Simulation summary

A C atom (in a molecule with no bond to the surface; bonded to 2 H and 2 C; one of 2 alike) of intact adsorbed 3-hexyne on trimethylsilylated α-cristobalite SiO2(101) (2.4 OSiMe3/nm², 2.4 OH/nm²) (at a coverage of 0.61/nm²) was studied in r²SCAN on r²SCAN+rVV10 geometries (remark: one of several forms of this termination; at best metastable, as a reacted form is lower), where its C Bader charge (ground state) equals 0.16 e, its atoms-in-molecules (AIM) charge on C with the core vacancy present and its charge counted equals -1.10 e and its number of electrons gained by the adsorbate on core-hole formation from Bader analysis, which overestimates the charge transfer equals 0.08. Within r²SCAN+rVV10, a zero-bias junction of FE HfO2(001) (Pca2_1) with Ti-terminated TiN(111) on both sides (8 cation planes thick, rock-salt TiN strained to fit the film, abrupt single-domain model, polarization counted from cubic fluorite, with 1/2 O removed and 1/2 F added for each outermost cation at its top interface, polarized toward the top interface, planes counted from the interface that the polarization points away from) (remark: not checked against measurements) is found to have a N(EF) in cation plane 7 of 0.053 per eV per cation and a N(EF) in cation plane 8 of 0.27 per eV per cation. anatase TiO2 with 1 Dy for Ti and 1 interstitial H in 16 formula units (lowest arrangement found, stress-free, space group P1, the ideal anatase cell's axes a ≤ b) was studied in LDA (remark: not checked against measurements; functionals disagree on whether it's polar; includes local shifts around the defects), where its average polar displacement of Ti along a equals 0.004 Å, its mean Ti polar displacement along the b axis equals 0.002 Å and its mean polar displacement Δ_Ti along c equals 0.004 Å. Within HSE06+D3(BJ), the sulfur vacancy with added NH near the interface of amorphous SiO2 on monolayer MoS2 (interface 1, 1.5 Å deep in the monolayer MoS2) (remark: one site in one model; a broken-symmetry spin state; not checked against measurements) is found to have a binding energy (positive if bound) relative to a free NH radical (Fermi level at the CBM of monolayer MoS2) of 5.85 eV. An ordered alloy with Cd on 1 of 16 Ru sites in Ru in P63/mmc (neutral Ru15Cd cell of symmetry P-6m2) was studied in PBEsol, where its lattice constant a_avg expressed for the parent unit cell equals 2.708 Å and its mean c lattice constant per host cell equals 4.291 Å. Ir on Zn's site in zinc-blende ZnS in F-43m was studied in DD-RSH-CAM, where its nearest-neighbour Ir–S distance, charge state -1 equals 2.31 Å, its off-centre displacement of the Ir atom at charge -1 equals 0.39 Å, its nearest-neighbour Ir–S distance, charge state -2 equals 2.29 Å and its off-centre displacement of the Ir atom at charge -2 equals 0.57 Å. Within PBEsol, the band of the Hf-O stretch of O bonded to Hf and Zr (one mode per cell) at the reacting site after the step O-HfCl3* + H2O → O-HfCl2(OH)* + HCl (earlier: HfCl4 binds at O-H and loses Cl as HCl) on hydroxylated monoclinic ZrO2(-111), with 4.5 bridging OH per nm² (1.3 nm² cell) (remark: the product may have lower forms) is found to have an average length of the stretching bonds of 1.919 Å. Pd_6 on clean distorted-cubic TaN(100) (energetically best mounded or standing shape) was studied in PBEsol (remark: a soft, vacancy-free slab, unlike the real crystal), where its r_min(Pd-Pd) within the cluster equals 2.61 Å, its shortest adsorbate–N(surface) distance equals 2.09 Å, its Q_Bader of the cluster equals -1.66 e, its net Hirshfeld spin moment of the cluster equals 0.0 μB and its energy to detach the cluster from the support with its shape held frozen (positive if bound) equals 12.52 eV. A metal with a share of the trapped electrons at an O vacancy (charge 0) in amorphous InGaZnO4 quenched at 3 K/ps was studied in r²SCAN (remark: such values missed their lab check, which had only other elements; a learned potential made the glass; some sites may ionize in a larger cell; some sites include a lasting rearrangement of the glass), where its ¹¹⁵In C_Q magnitude (mean of 22 In sites) equals 261 MHz, its ¹¹⁵In quadrupole coupling e²qQ/h (C_Q), smallest magnitude among 22 sites occupied by In equals 68 MHz, its ¹¹⁵In C_Q magnitude (max. of 22 In sites) equals 471 MHz, its 1σ spread in the magnitude of C_Q(¹¹⁵In) across 22 In sites equals 106 MHz, its mean absolute ¹¹⁵In NQCC (C_Q) for the 4 sites with 3 O in the first coordination shell equals 358 MHz and its mean absolute ¹¹⁵In NQCC (C_Q) for the 9 sites with 4 O in the first coordination shell equals 264 MHz. Within r²SCAN+rVV10, the band of the skeletal bend at C bonded to Mo and O (mixed with the skeletal bend at Mo bonded to five C and O; skeletal bend at O bonded to C and Hf; the highest in wavenumber of 4 such; 2 modes per cell) at the reacting site after the step Mo(CO)6 → Mo(CO)5* + CO on hydroxylated m-HfO2(-111) (2.3 terminal OH and 2.3 μ-OH per nm²) (cell area 1.3 nm²) (remark: such values missed their lab check in r2SCAN+rVV10; the product may have lower forms) is found to have a lowest harmonic frequency in the band of 538 1/cm and a harmonic vibrational frequency of the band's highest mode of 550 1/cm. Within r²SCAN+rVV10, the etch step FNO(g) → F (held as an anion, near the surface but with no covalent bond to it) + NO (near the surface, with no covalent bond to it), with none of the surface's bonds parted, where the NO is held as a cation (the first reaction of FNO near the Si-Si back bond of (*Si)2(*SiCl)SiCl) on Si(100)-(2×1), with one Cl on each dimer atom (1.18 nm² cell) (remark: the saddle may be that of another motion; so low a frequency is only rough) is found to have a lower limit of the transition-state imaginary vibrational frequency of 174 1/cm. Within harmonic transition-state theory on optB88-vdW//rev-vdW-DF2, SiBr2I2* → SiBrI2* + Br* on the Mo/Si-terminated (110) surface of tetragonal MoSi2 (remark: the same calculation in rev-vdW-DF2 missed its lab check on barriers; the barrier may be too low, as DFT didn't follow the whole path) is found to have a log10(kf/s⁻¹) at 200 °C of 10.0, a log10(kf/s⁻¹) at 300 °C of 10.4, a log10(kf/s⁻¹) at 400 °C of 10.7, a log10(k_rev/s⁻¹) at 300 °C, per site at unit coverages of 3.4 and a log10 of the reactive sticking coefficient at 300 °C of 0.0. Na and Y co-doped wurtzite ZnO (16.7% and 16.7% of cation sites, respectively) (stress-free, one Zn32Na8Y8O48 SQS, homogeneous ferroelectric reversal along the path through the layered-hexagonal nonpolar reference) was studied in HSE06 on r²SCAN+rVV10 geometries, where its calculated energy gap (at the transition state) equals 2.95 eV. polar orthorhombic (Pca21) HfO2 with V on 12.5% of the cation sites and N on 6.25% of the anion sites (stress-free, one quasi-random Hf28V4O60N4 cell) was studied in HSE06 (remark: not checked against measurements), where its calculated energy gap (counting any defect levels) equals 3.87 eV. Within r²SCAN with HSE06 band edges, Al-site Pb in MgAl2O4 spinel in Fd-3m (remark: this method missed its lab check) is found to have a maximum stable charge state of 1 e and a lowest stable charge state q of -1 e. Within r²SCAN-D4//ωB97X-D3(BJ), the WCl5·CH3C(O)OH adduct preceding gas-phase protolysis to W(CH3C(O)O)Cl4 and HCl (doublet state) (remark: not checked against measurements; strong spin-orbit coupling is left out) is found to have a 298 K enthalpy referenced to the isolated reactants of -96.5 kJ mol⁻¹. Al-site C paired with an O vacancy defect in sapphire (Al2O3) (total magnetic moment 0 μB for q = +1 and 1 μB for q = 0, metastable configuration at q = 0) was studied in HISS (remark: one charge is never the lowest (negative U); from an extrapolated curve; such barriers missed their lab check, and real ones can be far lower), where its classical electron capture barrier at charge +1 from the configuration coordinate diagram equals 1.00 eV. A Zn atom (with a share of the trapped electrons; neighbours O at 1.89, 2.04 and 2.14 Å; nearest metal Zn at 2.39 Å; 3.36 Å from the defect) at interstitial H (charge -1; as a hydroxyl; nearest metals Zn at 2.2 Å, Zn at 2.4 Å, Ga at 2.4 Å, Zn at 2.7 Å and Zn at 2.8 Å) in a-In–Ga–Zn–O with cation ratio In:Ga:Zn = 1:3:6 was studied in HSE06 on r²SCAN geometries (remark: such values missed their lab check; a learned potential made the glass; metals trap two of the electrons, and in HSE06 such forms are almost never as stable as charge +1; includes a lasting rearrangement of the glass; the sign means little, as η is near 1), where its C_Q(⁶⁷Zn) equals -24.2 MHz and its EFG asymmetry parameter η equals 0.93. The etch step HF(g) → F (on 1 Ga) + H (on 1 P) (HF splitting its H-F bond, starting over Ga and P) on (110)-oriented GaP with a clean surface (1.25 nm² surface cell) was studied in ωB97M-V//r²SCAN+rVV10 (remark: not checked against measurements), where its intrinsic activation energy (relative to the adsorbed reactant) equals 0.31 eV, its apparent activation barrier relative to the separated reactants equals -0.28 eV and its activation barrier in the reverse direction equals 0.66 eV. A surface Ni atom (bonded to 5 Si, and to Ti of the adsorbate; 0.1 Å below the adsorbate-free surface's top heavy atom) beside reacted TiBr4 (split into Br3Ti (on Ni and Si) and Br (on Si)) on clean NiSi(010) surface (indexed in Pnma with b as the shortest axis) (at a coverage of 0.89/nm²) was studied in PBEsol ΔSCF on r²SCAN+rVV10 geometries (remark: its lab check passed, but had no case like this; the thin slab distorts; the surface is metastable, as it has a lower form; other products may be lower), where its nickel 2p3/2 core-electron binding energy shift (ΔCEBE) from the same level in the substrate equals -0.28 eV. Within RPBE//r²SCAN+rVV10, the etch step (*GeCl)(*Si)2SiCl + HCl(g) → (*GeCl)(*Si)SiCl2 + *SiH (HCl breaking the Si-Si back bond) on dimerized Si0.5Ge0.5(100)-(2×1) with all dimer atoms singly capped by chlorine (Si site with initial bond lengths Si–Cl 2.05 Å, Si–Si 2.34 and 2.36 Å, Si–Ge 2.47 Å, cleavage of the 2.36 Å bond, 1.22 nm² surface cell) (remark: r2SCAN+rVV10 missed its lab check on barriers; one random arrangement of the alloy) is found to have an energy barrier from the adsorbed reactants to the transition state of 2.18 eV, a transition state energy ETS referenced to the free reactants of 2.25 eV, a backward activation energy Ea,b of 1.53 eV and an overall energy barrier (largest rise from any state to a later one) of 2.25 eV. Within r²SCAN+rVV10, the reaction 1/2 F2(g) → F(surface) on tungsten (110) surface with a half-monolayer (2×1) oxygen overlayer in threefold hollow sites, after adsorption of 10.6 fluorine atoms per square nanometer (1.13 nm² surface cell) (remark: this method missed its lab check; a rebuilt layer, which a real surface needn't reach) is found to have an average reaction energy from zero to this coverage of -3.74 eV and a mean energy of reaction for raising the coverage from 7.1 per nm² to this value of -3.34 eV. A Ga atom (bonded to 4 O at 1.80 to 1.89 Å) in amorphous Ga-Zn mixed oxide with a molar Ga-to-Zn ratio of 2:1 (pristine structure from quench run 6) was studied in r²SCAN (remark: such values missed their lab check; a learned potential made the glass), where its ⁷¹Ga C_Q equals 22.3 MHz and its EFG asymmetry parameter η equals 0.68. The band of the antisymmetric Si-C stretch of CH3 bonded to Si (mixed with the rock of CH3 bonded to Si; one mode per cell) at the reacting site after the step O-H* + SiMe3(NMe2) → O-SiMe3* + HNMe2 on (111)-oriented bixbyite In2O3 with a hydroxylated surface (bridging OH: 3.4 nm⁻²) (cell area 1.8 nm²) was studied in PBEsol (remark: not checked against measurements; the product may have lower forms), where its IR band intensity per simulation cell (electric field along the surface normal) equals 0.0 km/mol. Within r²SCAN, an In atom (bonded to 6 O; 3.57 Å from the defect) at an O vacancy holding one H (charge +1; as H on metal; the missing O was bonded to 2 In, 1 Ga and 1 Zn; nearest metals Ga at 1.6 Å, Zn at 2.1 Å, In at 2.4 Å, In at 2.5 Å and Ga at 3.2 Å) in a-In–Ga–Zn–O with cation ratio In:Ga:Zn = 4:1:1 (remark: such values missed their lab check, which had only other elements; a learned potential made the glass) is found to have a ¹¹⁵In NMR quadrupolar coupling parameter C_Q of -162 MHz and an EFG asymmetry parameter η of 0.67. Cd substituting for Zn at the Te core of a 30° Shockley partial in ZnTe in F-43m (b = (1/6)⟨112⟩, line along ⟨110⟩, gliding on (111), most stable core structure found, 17.3 Å of dislocation line per defect) was studied in r²SCAN, where its Cd nearest-neighbour distance at the dislocation core (q = 0) equals 2.79 Å, its Löwdin atomic charge of Cd at the dislocation core (defect charge state 0) equals 1.18 e, its distance of the lowest-energy site from the dislocation core centre, charge state 0 equals 4.0 Å and its percentage excess in Voronoi volume, in the pristine core, at its preferred site in charge state 0 equals 3.4 %. Within HSE06 on r²SCAN geometries, an O atom (bonded to 2 In and 2 Zn; 3.72 Å from the defect) at an O vacancy holding one H (charge -1; as H on metal; the missing O was bonded to 3 In; nearest metals In at 1.9 Å, In at 2.0 Å, In at 3.4 Å, In at 3.5 Å and Zn at 3.5 Å) in amorphous In-Zn mixed oxide with a molar In-to-Zn ratio of 5:1 (remark: such values missed their lab check; a learned potential made the glass; it may ionize in a larger cell; metals trap two of the electrons, and in HSE06 such forms are almost never as stable as charge +1) is found to have an oxygen-17 quadrupolar coupling C_Q of 3.82 MHz. Within harmonic transition-state theory on rev-vdW-DF2, CH2N(CH2)CH2* → CH2NCH2* + CH2* on the Al/Cu-terminated η2-CuAl(001) surface, indexed with b < c < a (remark: this method missed its lab check on barriers; a much lower path may exist) is found to have a log10(kf/s⁻¹) at 200 °C of -3.3, a log10(kf/s⁻¹) at 300 °C of -0.4, a log10(kf/s⁻¹) at 400 °C of 1.6 and a log10(k_rev/s⁻¹) at 300 °C, per site at unit coverages of -6.2. An O atom (in Cl2MoO2; bonded to Mo, and to 2 Ti of the surface) of reacted MoO2Cl2 (turned into Cl2FMoO2 (with F from the slab, on F and Ti)) on fluorinated anatase TiO2(101), with 5.2 terminal F and 5.2 bridging F per nm² (coverage 0.86 per nm²) was studied in HSE06 ΔSCF on r²SCAN+rVV10 geometries (remark: its lab check passed, but had no case like this; other products may be lower), where its O 1s core ionization energy (relative to the vacuum level of the surface with no adsorbate, calibrated using one experimental peak) equals 537.65 eV and its oxygen 1s core-electron binding energy shift (ΔCEBE) from the same level in the substrate equals 0.11 eV. InSb (F-43m) with Sn on 6.25% of the In sites (9.0×10²⁰ cm⁻³) (periodic array of neutral dopants, at the undoped r2SCAN+rVV10 lattice, no spin-orbit coupling) was studied in TASK on r²SCAN geometries (remark: the same calculation in HSE06 missed its lab check), where its calculated doping-induced band gap change between the host-like band edges equals -0.142 eV. the gas-phase dissociative electron attachment e⁻ + ZrCl4(NCMe) → ZrCl3(NCMe) + Cl⁻ (NCMe: acetonitrile) was studied in CCSD(T)//ωB97X-D3(BJ) (remark: not checked against measurements), where its minimum energy thermochemically required for the reaction at 0 K equals 1.03 eV. Within HSE06 on r²SCAN geometries, an In atom (bonded to 4 O and 1 H; to 4 O without the defect; 2.08 Å from the defect) at interstitial H (charge -1; as H on metal; nearest metals In at 2.0 Å, In at 2.1 Å, In at 2.1 Å, In at 2.4 Å and In at 4.0 Å) in amorphous In-Ga oxide (In:Ga = 3:1) (remark: such values missed their lab check, which had only other elements; a learned potential made the glass; usually not the lowest form at this charge) is found to have a ¹¹⁵In NMR quadrupolar coupling parameter C_Q of 178 MHz.